Computed values

- tetragonal CdZnSn2As4 in I-4, tetragonal: r2SCAN+rVV10 rms displacement at 298 K (Cd, c) 0.127 Å, rms displacement at 298 K (Cd, perpendicular to c) 0.124 Å, rms displacement at 298 K (Zn, c) 0.119 Å, rms displacement at 298 K (Zn, perpendicular to c) 0.120 Å, rms displacement at 298 K (Sn, c) 0.099 Å, rms displacement at 298 K (Sn, perpendicular to c) 0.102 Å
- Ba3MgRh2O9 in P63/mmc: r²SCAN rms displacement at 298 K (Ba, c) 0.090 Å, rms displacement at 298 K (Ba, perpendicular to c) 0.082 Å, rms displacement at 298 K (Mg, c) 0.073 Å, rms displacement at 298 K (Mg, perpendicular to c) 0.072 Å, rms displacement at 298 K (Rh, c) 0.060 Å, rms displacement at 298 K (Rh, perpendicular to c) 0.060 Å
- monoclinic Tb(OH)2Cl in P21/m, monoclinic: r2SCAN+rVV10 rms displacement at 298 K (Tb, a) 0.078 Å, rms displacement at 298 K (Tb, b) 0.065 Å, rms displacement at 298 K (Tb, c) 0.086 Å, rms displacement at 298 K (O, a) 0.087 Å, rms displacement at 298 K (O, b) 0.088 Å, rms displacement at 298 K (O, c) 0.090 Å
- hexagonal Gd2OSeF2 in P63/m, hexagonal: r²SCAN rms displacement at 298 K (F, c) 0.087 Å, rms displacement at 298 K (F, perpendicular to c) 0.092 Å
- Nd4O4Se3 in Amm2: r²SCAN rms displacement at 298 K (Se, a) 0.120 Å, rms displacement at 298 K (Se, b) 0.093 Å, rms displacement at 298 K (Se, c) 0.090 Å
- tetragonal MgPd5P in P4/mmm, tetragonal: r²SCAN rms displacement at 298 K (Mg, c) 0.089 Å, rms displacement at 298 K (Mg, perpendicular to c) 0.090 Å, rms displacement at 298 K (Pd, c) 0.075 Å, rms displacement at 298 K (Pd, perpendicular to c) 0.077 Å, rms displacement at 298 K (P, c) 0.079 Å, rms displacement at 298 K (P, perpendicular to c) 0.070 Å
- AgCu3O4 in P42/m: r²SCAN rms displacement at 298 K (Ag, c) 0.102 Å, rms displacement at 298 K (Ag, perpendicular to c) 0.121 Å, rms displacement at 298 K (Cu, c) 0.073 Å, rms displacement at 298 K (Cu, perpendicular to c) 0.106 Å, rms displacement at 298 K (O, c) 0.081 Å, rms displacement at 298 K (O, perpendicular to c) 0.120 Å
- tetragonal Hf2ZrGeO8 in I-42m, tetragonal: r²SCAN rms displacement at 298 K (Hf, c) 0.069 Å, rms displacement at 298 K (Hf, perpendicular to c) 0.066 Å, rms displacement at 298 K (Zr, c) 0.057 Å, rms displacement at 298 K (Zr, perpendicular to c) 0.066 Å, rms displacement at 298 K (Ge, c) 0.063 Å, rms displacement at 298 K (Ge, perpendicular to c) 0.063 Å